Cd3SeS2 (Cmc2_1), temperature: 600, bands: hse06, carriers: electrons, doping: 19 by r2SCAN's bands fitted to HSE06's (with spin-orbit coupling) → band gap of the bands used, in HSE06 with spin-orbit coupling 1.94 eV
ZnIn2SnP4 (I-42m) by r2SCAN's bands fitted to HSE06's (with spin-orbit coupling) → band gap of the bands used, in HSE06 with spin-orbit coupling 1.67 eV
Ag2CdSiTe4 (I-42m), temperature: 900, bands: hse06, carriers: holes, doping: 19 by r2SCAN's bands fitted to HSE06's (with spin-orbit coupling) → band gap of the bands used, in HSE06 with spin-orbit coupling 0.86 eV
NaZn2GaTe4 (I-42m) by r2SCAN's bands fitted to HSE06's (with spin-orbit coupling) → band gap of the bands used, in HSE06 with spin-orbit coupling 1.66 eV
CdZn2Te3 (Cc) by r2SCAN's bands fitted to HSE06's (with spin-orbit coupling) → band gap of the bands used, in HSE06 with spin-orbit coupling 1.71 eV
BaYCuTe3 (Cmcm) by r2SCAN's bands fitted to HSE06's (with spin-orbit coupling) → band gap of the bands used, in HSE06 with spin-orbit coupling 0.90 eV
ZnGaPS (R3m), temperature: 600, bands: hse06, carriers: electrons, doping: 19 by r2SCAN's bands fitted to HSE06's (with spin-orbit coupling) → band gap of the bands used, in HSE06 with spin-orbit coupling 2.75 eV
Tl2SiSe3 (P-1) by r2SCAN's bands fitted to HSE06's (with spin-orbit coupling) → band gap of the bands used, in HSE06 with spin-orbit coupling 1.96 eV
Sr3Ga2P4 (C2/c) by r2SCAN's bands fitted to HSE06's (with spin-orbit coupling) → band gap of the bands used, in HSE06 with spin-orbit coupling 1.76 eV
Hg(OH)F (P212121) by r2SCAN's bands fitted to HSE06's (with spin-orbit coupling) → band gap of the bands used, in HSE06 with spin-orbit coupling 3.12 eV
Na3CuTe2 (Pnma), temperature: 600, bands: hse06, carriers: electrons, doping: 19 by r2SCAN's bands fitted to HSE06's (with spin-orbit coupling) → band gap of the bands used, in HSE06 with spin-orbit coupling 1.60 eV
Ba3CeSe7 (Imm2) by r2SCAN's bands fitted to HSE06's (with spin-orbit coupling) → band gap of the bands used, in HSE06 with spin-orbit coupling 1.58 eV
chalcopyrite AgInS2 (I-42d) by r2SCAN's bands fitted to HSE06's (with spin-orbit coupling) → band gap of the bands used, in HSE06 with spin-orbit coupling 1.53 eV
monoclinic copper germanium sulphide by r2SCAN's bands fitted to HSE06's (with spin-orbit coupling) → band gap of the bands used, in HSE06 with spin-orbit coupling 1.20 eV
AgMg2AlS4 (I-42m) by r2SCAN's bands fitted to HSE06's (with spin-orbit coupling) → band gap of the bands used, in HSE06 with spin-orbit coupling 3.54 eV
Cu2BeGeTe4 (I-4) by r2SCAN's bands fitted to HSE06's (with spin-orbit coupling) → band gap of the bands used, in HSE06 with spin-orbit coupling 0.70 eV
In4SnTe7 (Pmn2_1) by r2SCAN's bands fitted to HSE06's (with spin-orbit coupling) → band gap of the bands used, in HSE06 with spin-orbit coupling 1.42 eV
ScGa(BO3)2 (R-3) by r2SCAN's bands fitted to HSE06's (with spin-orbit coupling) → band gap of the bands used, in HSE06 with spin-orbit coupling 6.51 eV
chalcopyrite cadmium germanium diphosphide, temperature: 300, bands: hse06, carriers: holes, doping: 19 by r2SCAN's bands fitted to HSE06's (with spin-orbit coupling) → band gap of the bands used, in HSE06 with spin-orbit coupling 1.68 eV
Mg5SeS4 (R-3m), temperature: 900, bands: hse06, carriers: electrons, doping: 19 by r2SCAN's bands fitted to HSE06's (with spin-orbit coupling) → band gap of the bands used, in HSE06 with spin-orbit coupling 2.78 eV
CaAg2GeS4 (P-42m) by r2SCAN's bands fitted to HSE06's (with spin-orbit coupling) → band gap of the bands used, in HSE06 with spin-orbit coupling 1.89 eV
Be2SnGeAs4 (I-4) by r2SCAN's bands fitted to HSE06's (with spin-orbit coupling) → band gap of the bands used, in HSE06 with spin-orbit coupling 1.19 eV
Cu2MgBr4 (I-42m) by r2SCAN's bands fitted to HSE06's (with spin-orbit coupling) → band gap of the bands used, in HSE06 with spin-orbit coupling 3.10 eV
Ca3SnSe4 (P4/mmm) by r2SCAN's bands fitted to HSE06's (with spin-orbit coupling) → band gap of the bands used, in HSE06 with spin-orbit coupling 0.68 eV
ordered In0.5Al0.5Sb (P-4m2) by r2SCAN's bands fitted to HSE06's (with spin-orbit coupling) → band gap of the bands used, in HSE06 with spin-orbit coupling 1.02 eV
HgZnS2 (R3m) by r2SCAN's bands fitted to HSE06's (with spin-orbit coupling) → band gap of the bands used, in HSE06 with spin-orbit coupling 1.48 eV
Zn2SnGeP4 (I-4) by r2SCAN's bands fitted to HSE06's (with spin-orbit coupling) → band gap of the bands used, in HSE06 with spin-orbit coupling 1.87 eV
CsNaGa2H8 (R-3) by r2SCAN's bands fitted to HSE06's (with spin-orbit coupling) → band gap of the bands used, in HSE06 with spin-orbit coupling 6.22 eV
NbSe2Br2 (P-1) by r2SCAN's bands fitted to HSE06's (with spin-orbit coupling) → band gap of the bands used, in HSE06 with spin-orbit coupling 1.84 eV
Li2Sn2Se3 (C2/m) by r2SCAN's bands fitted to HSE06's (with spin-orbit coupling) → band gap of the bands used, in HSE06 with spin-orbit coupling 0.41 eV
ordered Mg0.2Zn0.8Te (I-4), temperature: 600, bands: hse06, carriers: electrons, doping: 19 by r2SCAN's bands fitted to HSE06's (with spin-orbit coupling) → band gap of the bands used, in HSE06 with spin-orbit coupling 2.19 eV
Cu2BeSiTe4 (I-4), temperature: 300, bands: hse06, carriers: holes, doping: 19 by r2SCAN's bands fitted to HSE06's (with spin-orbit coupling) → band gap of the bands used, in HSE06 with spin-orbit coupling 1.18 eV